Simulation summary

Q: What does r²SCAN+rVV10 give for Sb2S3 (space group Pnma, #62) (remark: doubtful: it includes the strain energy of another functional's geometry)?
A: The formation energy is -0.37 eV per atom.
As measured, it has a formation enthalpy of -35.7 kcal/mol (291 K).

Task: estimate the HSE06 result for a neutral lithium antisite on the titanium site (Li(Ti)) in lithium titanium phosphide (Li5TiP3) (space group P-1, #2) (periodic cell with 36 atoms) (remark: doubtful).
Answer: M_tot per cell 0.000 μB and maximum spin magnetic moment on a single atom 0.318 μB

Q: What does PBE give for Ti4GaAl3 (space group Cmmm)?
A: The density of electronic states g(E) within roughly 0.4 eV on either side of the Fermi level is 0.830 states/eV per atom.

Task: estimate the PBE result for the In-Al compound In6Al (space group C2/m, #12).
Answer: density of electronic states g(E) within roughly 0.2 eV on either side of the Fermi level 0.455 states/eV per atom